r2SCAN ΔSCF on r2SCAN+rVV10 geometries run on hydroxylated monoclinic HfO2(-111), with 2.3 terminal OH and 2.3 bridging OH per nm², Ir atom (in C10H14IrO4; bonded to 4 O, and to 2 O of the surface) of the adsorbed product of the step O-H* + Ir(acac)3 → O-Ir(acac)2* + Hacac, coverage 0.76 per nm² (remark: not checked against measurements; the product may have lower forms; less sure for a transition metal in a compound) finished: core-level Ir 4f7/2 binding-energy shift (relative to Ir bonded to 6 O in gaseous Ir(acac)3) = 0.18 eV, initial-state part of the Ir 4f7/2 shift (relative to Ir bonded to 6 O in gaseous Ir(acac)3) = 0.95 eV, final-state (screening) part of the Ir 4f7/2 shift (relative to Ir bonded to 6 O in gaseous Ir(acac)3) = -0.77 eV
r2SCAN ΔSCF on r2SCAN+rVV10 geometries run on p(2×2)-O/Ir(111) (0.25 ML, fcc hollow), surface Ir atom (bonded to 9 Ir, and to C of the adsorbate; 1.1 Å below the adsorbate-free surface's top heavy atom) beside intact adsorbed CoCp(CO)2, coverage 0.98 per nm² (remark: its lab check passed, but had no case like this; at best metastable, as a reacted form is lower; a bond of the surface opens) finished: core-level Ir 4f7/2 binding-energy shift (relative to the substrate's own line) = 0.16 eV, initial-state part of the Ir 4f7/2 shift (relative to the substrate's own line) = -0.06 eV